crystal	symmetry	case	theory	result
copper dialuminide (CuAl<sub>2</sub>)	I4/mcm	randomly distributed Ge_Al substitutional defects, 11.9 per 100 lattice sites, or 18% of the Al sites	PBEsol	d<sub>min</sub>(Ge–Ge) 2.60 Å; d<sub>min</sub>(Ge–Cu) 2.52 Å; d<sub>min</sub>(Ge–Al) 2.58 Å; d<sub>min</sub>(Cu–Cu) 2.41 Å; d<sub>min</sub>(Cu–Al) 2.51 Å; d<sub>min</sub>(Al–Al) 2.65 Å
tungsten (W)	Im-3m	randomly distributed Ge_W substitutional defects, 6.0 per 100 lattice sites	PBEsol	d<sub>min</sub>(Ge–Ge) 2.81 Å; d<sub>min</sub>(Ge–W) 2.65 Å; d<sub>min</sub>(W–W) 2.65 Å